hybrid DFT (HSE06) gives Hf2Zr2Zn2In5 (Pm) a ΔH_f of -0.31 eV per atom. DFT (r2SCAN) predicts that a K atom occupying a Ba lattice site (K_Ba) in BaI2O6 (C2/c) (1/4 substitution) has an energy of substitution of 5.73 eV. DFT (r2SCAN) gives Ca6O5F (010) (C2/m) (slab thickness = 5.1 Å) an electron work function of 2.38 eV. DFT (r2SCAN) predicts that a neutral vacant N site (Va_N) (site 3 of 6) in TaW3Mo2N6 (P3m1) (48-atom simulation cell) has a density of electronic states g(E) within roughly 0.4 eV on either side of the Fermi level of 0.627 states/eV per atom. PET-OMAD-S (machine-learned potential) gives Pb4SSe3 (P21/m) a ΔH_f of -0.53 eV per atom. DFT-PBEsol predicts that the (100) surface of UNi2P2 (I4/mmm) (5.6 Å film) (remark: doubtful) has an electron work function of 4.01 eV. DFT (r2SCAN) predicts that Sc2Ni6Si (0001) (P-3m1) (slab thickness = 15.9 Å) has a mean nearest-neighbour (NN) spacing of 2.348 Å, a distance between the top and bottom atomic planes of the slab of 13.96 Å and a min. internuclear distance of 2.243 Å. r2SCAN+D3(BJ) gives a two-dimensional (2D) nanosheet of GaSF (Pnnm) (layer count 2) (remark: doubtful) an orientationally averaged effective hole mass (harmonic average) of 3.038 m_e. DFT (LDA) gives Sc2CoAl4Ge2 (100) (I4/mmm) (slab thickness = 6.0 Å) an electron work function of 4.39 eV. PET-OMat-S (machine-learned potential) predicts that Sc3Ir2Cu (Cmmm) has a ΔH_f of -0.80 eV per atom. MACE-MPA-0 (machine-learned potential) predicts that a vanadium atom occupying a W lattice site in WCo5 (P-62m) (1/6 substitution) has an energy of substitution of -0.42 eV. In the lab, bulk TlCl (Pm-3m) shows a smallest direct gap of 3.42 eV. GW (G₀W₀@r2SCAN) gives the (001) surface of TlCl (Fm-3m) (9.5 Å film) a calculated direct gap E_g,dir of 4.991 eV. PBEsol+DMFT predicts that Sc3Co2RhPt6 (C2/m) has a maximum long-time d-shell magnetic moment in the paramagnetic phase of 1.515 μB, a maximum equal-time d-shell moment of 1.822 μB and a quasi-particle mass in units of the bare band mass of 3.658. DFT (r2SCAN) gives a neutral vacant Si site (Va_Si) (site 6 of 11) in Ge4Si11C (Pm) (pure-element reservoirs, 32-atom supercell) a ΔE_f of 1.59 eV. DFT-PBEsol predicts that Na2CdSnS4 (100) (I-4) (slab thickness = 6.4 Å) has a surface energy of 0.38 J m⁻². DFT-PBEsol gives Fe2AgAl3 (P4/mmm) a cell volume per atom of 12.9 A^3/atom. DFT (r2SCAN) predicts that a neutral native Ag interstitial (Ag_i) in Ba2Ag4BiAs3 (P-4m2) (30-atom simulation cell) has a displacement d_max of the most displaced host atom of 1.280 Å. hybrid DFT (HSE06) gives Hf3Co2Cu (P4/mmm) (remark: doubtful: it includes the strain energy of another functional's geometry) a ΔH_f of -0.05 eV per atom. r2SCAN+D3(BJ) gives a neutral P vacancy in AuGeP2 (I-42d) (32-atom cell) a density of electronic states g(E) within roughly 0.4 eV on either side of the Fermi level of 0.407 states/eV per atom. DFT (r2SCAN) predicts that a Pt atom occupying an Au lattice site (Pt_Au) (10-fold site) in Au2Cu2Sn (I4mm) (1/10 substitution) has a unit-cell edge length a of 3.389 Å, a c lattice constant of 14.20 Å, a ⟨d⟩ from the doped site to its 10 NNs of 2.692 Å and a volumetric strain based on volume per atom of -0.854 %. DFT (r2SCAN) gives a Si atom occupying a Ge lattice site (Si_Ge) (4-fold site) in Sr2Ir4InGe3 (C222) (1/9 substitution) an energy of substitution of -0.28 eV. GAM gives Ba2UCoO6 (Fm-3m) a magnetic moment of 0.30 Bohr magnetons per atom. DFT-PBEsol gives YTi6Sn4 (10-11) (R-3m) (slab thickness = 14.5 Å) an electron work function of 3.88 eV. DFT-PBEsol predicts that Ti4AuC2Sb (P-6m2) has a ΔH_f of -0.74 eV per atom.